Formula  Symmetry  Case  Method  Remark  top zone-centre optical mode [cm^-1]
Ga$_{5}$N$_{2}$As$_{3}$  No. 44  -  PET-OMAD-S (machine-learned potential)  without LO-TO splitting  536
Ag3PS4  Pmn21  +0.5% biaxial strain in the (100) plane  DFT (PBEsol)  without LO-TO splitting  518